Calculated properties

Sc2Mg2Ir4B [I4/mmm] was studied in r2SCAN, where its permittivity at 633 nm (ε1) equals 1.8 and its permittivity at 633 nm (ε2) equals 22.
monoclinic CuBiTlCl6 [C2] was studied in r2SCAN+rVV10, where its distance to the next valence band of its spin equals 0.02 eV.
tetragonal InPd4Hf3 [P4/mmm] was studied in r2SCAN, where its bulk modulus equals 150 GPa.
rhombohedral Ag4Mg3La [R-3m] was studied in r2SCAN, where its resistivity times mean free path along worst axis equals 15.7 ×10⁻¹⁶ Ω m².